DFT results

crystal; symmetry; case; method; result; measured
KH3Cu2Se2O10; C2/m, #12; neutral copper monovacancy, supercell of 36 atoms; r2SCAN meta-GGA; "theoretical widest gap near the Fermi level 2.044 eV; theoretical gap between filled and empty levels 0.146 eV"; -
Sn2Ge4SeTe5; P3m1; Ag substituting for Sn (3-fold site), 1 in 6; HSE06 hybrid DFT; "theoretical widest gap near the Fermi level 0.268 eV; theoretical gap between filled and empty levels 0.000 eV"; -
Zr3GeO8; I-42m, #121; platinum on the germanium site, substituted fraction x = 1/4; rev-vdW-DF2; "theoretical widest gap near the Fermi level 1.841 eV; theoretical gap between filled and empty levels 1.841 eV"; -
HMnNiO3; Cmc2_1, #36; neutral nickel monovacancy, supercell of 24 atoms; HSE06 hybrid DFT; "theoretical widest gap near the Fermi level 1.038 eV; theoretical gap between filled and empty levels 0.671 eV; net spin moment of the cell 2 μB; largest spin moment on one atom 3.701 μB"; -
Hg3Zn5S8; Pm; -; LMBJ; "theoretical widest gap near the Fermi level 1.992 eV; theoretical gap between filled and empty levels 1.992 eV"; -
potassium indium bismuth bromide K2InBiBr6; R3, #146; -; HSE06 hybrid DFT; "theoretical widest gap near the Fermi level 2.610 eV; theoretical gap between filled and empty levels 2.610 eV"; -
SrTeO4 (strontium tellurate); I4_1/a, #88; neutral tellurium monovacancy, supercell of 24 atoms; DSH; "theoretical widest gap near the Fermi level 3.151 eV; theoretical gap between filled and empty levels 3.151 eV; net spin moment of the cell 6 μB; largest spin moment on one atom 1.467 μB"; -
cesium barium tin telluride Cs2BaSn2Te4; C2/m, #12; -; sX-LDA; "theoretical widest gap near the Fermi level 0.867 eV; theoretical gap between filled and empty levels 0.867 eV"; -
beryllium zinc selenide BeZn3Se4; I-42m, #121; gallium on the beryllium site, substituted fraction x = 1/4; HSE06 hybrid DFT; "theoretical widest gap near the Fermi level 2.269 eV; theoretical gap between filled and empty levels 0.000 eV"; -
lithium barium aluminum fluoride LiBaAlF6; P312, #149; -; PBEsol+D3(BJ); "theoretical widest gap near the Fermi level 7.051 eV; theoretical gap between filled and empty levels 7.051 eV"; -
Rb2K2CdBi2 intermetallic; R-3m, #166; thallium on the cadmium site, substituted fraction x = 1/4; r2SCAN meta-GGA; "theoretical widest gap near the Fermi level 0.505 eV; theoretical gap between filled and empty levels 0.000 eV"; -
chalcopyrite zinc germanium arsenide; I-42d, #122; bromine on the arsenic site, substituted fraction x = 1/16; GW (G0W0 from HSE06); "theoretical widest gap near the Fermi level 0.903 eV; theoretical gap between filled and empty levels 0.903 eV"; undoped ZnGeAs2 (chalcopyrite, I-42d): band gap = 1.15 eV (at Γ)